{"formula": "initially clean W(110) surface with H at a coverage of 14.2 × 10¹⁴ cm⁻²", "case": "recoil ejection of W from the surface, kick along the outward normal to the W atom, which has 10 W-W and 3 W-H bonds to the surface and lies 1.10 Å below the highest atom, 0.85 nm² cell at 0 K, one trajectory after a recoil of 11.39 eV", "xc": "r2SCAN molecular dynamics", "restoring force F acting on the recoiling W atom at 170.9 fs [eV/Å]": 0.95, "restoring force F acting on the recoiling W atom at 227.29 fs [eV/Å]": 0.47, "restoring force F acting on the recoiling W atom at 296.69 fs [eV/Å]": 0.20}